Simulation summary

NaRb₄Cs₃Br₈ in R-3m, #166 was studied in r2SCAN+rVV10, where its average electron effective mass equals 0.40 mₑ.
CaBa₂B₆O₁₂ in R-3, #148 was studied in DFT (r2SCAN), where its average electron effective mass equals 0.57 mₑ.
Within DFT (r2SCAN), Cr4SiSe8 in F-43m is found to have an average electron effective mass of 0.27 mₑ.
ScAgTl₂Cl₆ in I4/m, #87 was studied in r2SCAN+rVV10, where its average electron effective mass equals 2.70 mₑ.